## Si(110) slab with H atoms on the remaining surface sites, band of the twist of SiH2 bonded to Cl and Si (one mode per cell) at the reacting site before the step SiH2Cl* → SiH* + HCl(g) (at two bonded surface atoms (Si-SiH2Cl and Si-H)), 1.3 nm² cell
rev-vdW-DF2 results
remark: not checked against measurements
infrared intensity (per cell, field normal to the surface): 0.1 km/mol

## amorphous SiO2 with 4.1 OH per nm², band of the symmetric C-H stretch of CH3 bonded to C (one mode per cell) at the reacting site after the step O-H* + Si(nPr)(OMe)3 → O-Si(nPr)(OMe)2* + MeOH, 1.5 nm² cell
DFT (PBEsol) results
remark: not checked against measurements; one small patch, and a learned potential made the glass; the product may have lower forms; rough, from few k-points
infrared intensity (per cell, summed over both in-plane directions): 21 km/mol

## β-phase Si3N4 (0001) surface with areal densities of 6.0 NH2/nm² and 6.0 NH/nm², band of the rock of NH2 bonded to Si (9 modes per cell), 1.5 nm² cell
DFT (PBEsol) results
remark: not checked against measurements; rough, from few k-points
infrared intensity (per cell, summed over both in-plane directions): 2600 km/mol

## fluorinated monoclinic HfO2(-111), with 18.3 F per nm², band of the Hf-F stretch of F bonded to two Hf (mixed with the antisymmetric Hf-F stretch of F bonded to three Hf; skeletal bend at Hf bonded to five F and three O; 6 modes per cell), 1.3 nm² cell
r2SCAN+rVV10 results
remark: not checked against measurements; less sure, as it couples to atoms that were held
infrared intensity (per cell, field normal to the surface): 54 km/mol

## Ge(100)-(2×1), with one OH and one H on each dimer, and every OH on the same side of the row, band of the scissor of CH2 bonded to C and N (mixed with the antisymmetric deformation of CH3 bonded to C; antisymmetric deformation of CH3 bonded to N; 3 modes per cell) at the reacting site after the step O-H* + Hf(NEtMe)4 → O-Hf(NEtMe)3* + HNEtMe, 1.3 nm² cell
rev-vdW-DF2 results
remark: not checked against measurements; the product may have lower forms
infrared intensity (per cell, field normal to the surface): 0.5 km/mol

## AlN(10-10), with one NH2 on each top Al and one H on each top N, band of the antisymmetric N-H stretch of NH2 bonded to Al (one mode per cell) at the reacting site after the step N-H* + Hf(NEtMe)4 → N-Hf(NEtMe)3* + HNEtMe, 0.9 nm² cell
DFT (PBEsol) results
remark: not checked against measurements; the product may have lower forms
infrared intensity (per cell, field normal to the surface): 0.0 km/mol